Calculated properties

DFT (PBEsol) run on Co2RuPd2Si5 in P4mm finished: energy of formation = -0.5 eV per atom
PBE+D4 run on AgGaSSe in P3m1, No. 156 (remark: doubtful: it includes the strain energy of another functional's geometry) finished: energy of formation = 0.0 eV per atom
rev-vdW-DF2 run on PbSi7C4Ge4 in P3m1 finished: energy of formation = 0.2 eV per atom
WC run on PbSiN2 in P3m1, No. 156 (remark: doubtful: it includes the strain energy of another functional's geometry) finished: energy of formation = -0.2 eV per atom
PET-OMat-S (machine-learned potential) run on Co-Ag-Cu compound CoAgCu2 in R-3m, No. 166 finished: energy of formation = 0.2 eV per atom
rVV10 run on zirconium molybdenum sulfide ZrMoS4 in P2/m, No. 10 finished: energy of formation = -1.1 eV per atom
SevenNet-l3i5 (machine-learned potential) run on Ag4Sb4Se7S in R3m, No. 160 finished: energy of formation = -0.2 eV per atom
DFT (PBEsol) run on GeHgSTe in P4/mmm, No. 123 finished: energy of formation = 0.0 eV per atom
DFT (PBEsol) run on MnFePtNi in P4mm finished: energy of formation = -0.1 eV per atom
DFT (LDA) run on Rb2CdSeSO6 in R-3m, No. 166, R-3m-type order, 100% pairs of dissimilar atoms (remark: doubtful: it includes the strain energy of another functional's geometry) finished: energy of formation = -1.6 eV per atom
AM05 run on W2MoGeSi5 in Cm (remark: doubtful: it includes the strain energy of another functional's geometry) finished: energy of formation = -0.5 eV per atom
DFT (PBE) run on platinum indium arsenide Pt5InAs in P4/mmm, No. 123 finished: energy of formation = -0.3 eV per atom
AM05 run on CsLiCrO4 in F-43m finished: energy of formation = -2.2 eV per atom
DFT (PBE) run on tungsten molybdenum oxide WMoO6 in P4mm, No. 99 (remark: doubtful: it includes the strain energy of another functional's geometry) finished: energy of formation = -2.0 eV per atom
PET-OMat-S (machine-learned potential) run on Zr-Fe-Ga compound Zr2Fe3Ga in P63/mmc, No. 194 finished: energy of formation = -0.4 eV per atom
DFT (r2SCAN) run on A15 Mo3Ge (remark: doubtful: it includes the strain energy of another functional's geometry) finished: energy of formation = -0.1 eV per atom [measured: formation enthalpy -21 kJ/mol]